Computed values

compound, case, functional, remark, BDE at 0 K [eV]
dissociation of gaseous Fe(O2CH)2 into Fe(O2CH) and O2CH, -, CCSD(T)//ωB97X-D3(BJ), not checked against measurements; a ground state's spin is unsure, 5.17
gas-phase dissociation MoCpMe(CO) → MoCpMe + CO, -, CCSD(T)//ωB97X-D3(BJ), not checked against measurements; some of this molecule's thresholds have a large triples correction; a ground state's spin is unsure, 1.52
gas-phase dissociation Pt(CO)3(SMe2) → Pt(CO)3 + Me2S, -, ωB97M-V//ωB97X-D3(BJ), not checked against measurements, 0.45
gas-phase dissociation BPhCl2 → BCl2 + Ph, -, PBE0-D3(BJ)//ωB97X-D3(BJ), not checked against measurements, 4.97
gas-phase dissociation V(NtBu)Br3 → V(NtBu)Br2 + Br, -, PBE0-D3(BJ)//ωB97X-D3(BJ), not checked against measurements; the double hybrid and the other functionals disagree, 2.83
the gas-phase dissociation SiCl3(OiPr) → SiCl2(OiPr) + Cl, -, CCSD(T)//ωB97X-D3(BJ), not checked against measurements, 4.84
gas-phase dissociation Pd(NH2)(hfac) → Pd(hfac) + NH2, hfac: hexafluoroacetylacetonato, B2GP-PLYP-D3(BJ)//ωB97X-D3(BJ), not checked against measurements, 2.09
the gas-phase dissociation AlMe2(iPr-amd) → AlMe(iPr-amd) + CH3, "iPr-amd: N,N'-diisopropylacetamidinato", ωB97M-V//ωB97X-D3(BJ), not checked against measurements, 3.82
gas-phase dissociation TeMe(NHtBu) → Te(NHtBu) + CH3, -, PBE0-D3(BJ)//ωB97X-D3(BJ), not checked against measurements, 2.11
the gas-phase dissociation TiCl3(dmae) → TiCl2(dmae) + Cl, dmae: 2-dimethylaminoethoxo, PBE0-D3(BJ)//ωB97X-D3(BJ), not checked against measurements, 3.47
gas-phase dissociation Ni(vtms)(CO)3 → Ni(CO)3 + SiMe3(vinyl), vtms: vinyltrimethylsilane, B2GP-PLYP-D3(BJ)//ωB97X-D3(BJ), not checked against measurements, 1.29
gas-phase dissociation VCl3(NHtBu) → VCl3 + NHtBu, -, ωB97M-V//ωB97X-D3(BJ), not checked against measurements, 2.76
gas-phase dissociation AlMe2(NC4H8) → AlMe2 + NC4H8, ligand: pyrrolidino, B2GP-PLYP-D3(BJ)//ωB97X-D3(BJ), not checked against measurements, 4.05
gas-phase dissociation Ti(OMe)4(NHMe2) → Ti(OMe)3(NHMe2) + OCH3, -, PBE0-D3(BJ)//ωB97X-D3(BJ), not checked against measurements, 3.67
gas-phase dissociation VH(OEt)3 → V(OEt)3 + H, -, PBE0-D3(BJ)//ωB97X-D3(BJ), not checked against measurements, 2.07
gas-phase bond fission of Zr(GeH3)Cl3 yielding Zr(GeH3)Cl2 + Cl, -, CCSD(T)//ωB97X-D3(BJ), not checked against measurements, 5.11
the gas-phase dissociation Y(iPr)Cl2 → YCl2 + iPr, -, PBE0-D3(BJ)//ωB97X-D3(BJ), not checked against measurements, 2.50
gas-phase dissociation YH(tBu)2 → YH(tBu) + tBu, -, PBE0-D3(BJ)//ωB97X-D3(BJ), not checked against measurements, 2.33
gas-phase dissociation Pt(CO)2(PMe3) → Pt(CO)2 + PMe3, -, B2GP-PLYP-D3(BJ)//ωB97X-D3(BJ), not checked against measurements, 1.56
the gas-phase dissociation V(NtBu)I3 → VI3 + NtBu, -, B2GP-PLYP-D3(BJ)//ωB97X-D3(BJ), not checked against measurements; the double hybrid and the other functionals disagree; an electronic state is unsure, 5.81
the gas-phase dissociation Pt(CO)2(py) → Pt(CO)(py) + CO, py: pyridine, r²SCAN-D4//ωB97X-D3(BJ), not checked against measurements, 0.90
the gas-phase dissociation PdH(hfac) → PdH + hfac, hfac: hexafluoroacetylacetonato, B2GP-PLYP-D3(BJ)//ωB97X-D3(BJ), not checked against measurements, 3.06
the gas-phase dissociation Pt(CO)3(NMe3) → Pt(CO)2(NMe3) + CO, -, B2GP-PLYP-D3(BJ)//ωB97X-D3(BJ), not checked against measurements, 0.77
mono-THF adduct WF6(thf) dissociating in the gas phase to WF6 and free tetrahydrofuran, thf: tetrahydrofuran, r²SCAN-D4//ωB97X-D3(BJ), not checked against measurements, 0.25
gas-phase dissociation NbF4(NHtBu) → NbF3(NHtBu) + F, -, r²SCAN-D4//ωB97X-D3(BJ), not checked against measurements, 5.44
gas-phase dissociation BBr3(NHMe2) → BBr2(NHMe2) + Br, -, B2GP-PLYP-D3(BJ)//ωB97X-D3(BJ), not checked against measurements, 4.10
gas-phase dissociation SbMe2(OSiMe3) → SbMe2 + OSiMe3, -, B2GP-PLYP-D3(BJ)//ωB97X-D3(BJ), not checked against measurements, 3.81
gas-phase dissociation Si(nBu)F3 → SiF3 + nBu, -, CCSD(T)//ωB97X-D3(BJ), not checked against measurements, 4.24
gas-phase dissociation MgCpCl → MgCl + Cp, -, ωB97M-V//ωB97X-D3(BJ), not checked against measurements, 3.64
the gas-phase dissociation SbMe2(NEt2) → SbMe2 + NEt2, -, r²SCAN-D4//ωB97X-D3(BJ), not checked against measurements, 1.92
gas-phase bond fission of AsCl2(NiPr2) yielding AsCl(NiPr2) + Cl, -, ωB97M-V//ωB97X-D3(BJ), not checked against measurements, 3.34
gas-phase dissociation GaCl2(iPr-amd) → GaCl(iPr-amd) + Cl, "iPr-amd: N,N'-diisopropylacetamidinato", B2GP-PLYP-D3(BJ)//ωB97X-D3(BJ), not checked against measurements, 4.56